Formula  Space group  Case  Theory  Mean outward relaxation of the nearest neighbours around the defect [Å]  Greatest distance moved by any host atom [Å]
GaGe<sub>3</sub>Ir<sub>4</sub>Y<sub>2</sub>  P-4m2  neutral yttrium vacancy (V<sub>Y</sub>), 30 atoms/cell  DFT (r2SCAN)  -0.005  0.250